Computed values

[r²SCAN+rVV10] IrO2(110)/PbTiO3(001)/IrO2(110) capacitor (P4mm film, O-terminated electrodes) under short-circuit conditions, 11 cation planes thick, ending in PbO, rutile IrO2 strained to fit the film, single domain, at the interface that the polarization points away from (remark: not checked against measurements; an electrode reconstructed; an interface reacted): areal density of contacts from the film's Pb to the electrode's Ir = 2.7 per nm², shortest length of contacts from the film's Pb to the electrode's Ir = 3.36 Å, mean length of contacts from the film's Pb to the electrode's Ir = 3.38 Å